Simulation summary

RaPdO2 (space group Cmcm) | DFT-HSE06 | computed VBM–CBM gap: 2.36 eV
RhPtB (space group Pmn2_1) | DFT-r2SCAN | stiffness coefficient c11: 336 GPa | stiffness coefficient c12: 208 GPa | stiffness coefficient c13: 193 GPa | stiffness coefficient c22: 324 GPa | stiffness coefficient c23: 233 GPa | stiffness coefficient c33: 341 GPa
Rb2NaAl3F12 (space group R-3m) | DFT-r2SCAN | mh* (ab plane): 15 m0 | mh* along c: 6.8 m0
Pd6ZnAs (space group P4/mmm) | DFT-r2SCAN | Im ε_inter at ħω = 3 eV: 15 | Im ε_inter at ħω = 5 eV: 6.1
Ca3ZnAl3 (space group C2/m) | DFT-r2SCAN | partial DOS of Ca 3d states at EF per eV and Ca atom: 0.42 | partial DOS of Zn 3d states at EF per eV and Zn atom: 0.012 | partial DOS of Al 3p states at EF per eV and Al atom: 0.69
FeRuS2 (space group P-4m2) | r2SCAN+rVV10 | formation energy from the elements: -0.36 eV/atom
RaThAs2 (space group R-3m) | r2SCAN+rVV10 shifted to the HSE06 gap | ordinary-ray index of refraction at a wavelength of 589 nm: 3.45 | index of refraction along c at a wavelength of 589 nm: 3.18
LaRh3Pt2 (space group P6/mmm) | DFT-r2SCAN | average net Bader charge per La atom: 1.71 e | average net Bader charge per Rh atom: -0.18 e | average net Bader charge per Pt atom: -0.59 e
K6Be4O(CO3)6 (space group R-3) | DFT-r2SCAN | electron effective mass: 0.81 m0
BaIrAgIn2 (space group P4/mmm), iridium-193 Mössbauer spectra | DFT-r2SCAN | isomer shift (IS) at the Ir site relative to Ir metal: -0.19 mm/s
LaSnTe (space group P4/nmm) | r2SCAN+rVV10 | plasma frequency ωp: 4.54 eV | r.m.s. Fermi speed: 6.20 ×10⁵ m/s | electrical resistivity times electron MFP: 18.2 ×10⁻¹⁶ Ω m² | lowest plasma frequency ωp: 2.28 eV | Drude plasma energy (maximum over directions): 5.33 eV | ρλ product along the best axis: 14.3 ×10⁻¹⁶ Ω m²
SrMg2Pt4Ge4 (space group I-42m) | DFT-r2SCAN | mean imaginary part of the interband dielectric function from 800 to 2500 nm: 13
Ca2Au2ZnIn3 (space group Cm) | DFT-r2SCAN | density of states at the Fermi level with spin-orbit coupling: 0.36 per eV per atom
rhodium metal | DFT-r2SCAN | electronic density of states at the Fermi level N(EF): 1.24 per eV per atom
RbZnRuCl6 (space group P312) | DFT-HSE06 | computed VBM–CBM gap: 2.05 eV
KPtO2 (space group Cmcm) | r2SCAN shifted to the HSE06 gap | index of refraction along a at a wavelength of 589 nm: 1.71 | refractive index n along [010] at λ = 589 nm: 2.08 | index of refraction along c at a wavelength of 589 nm: 1.47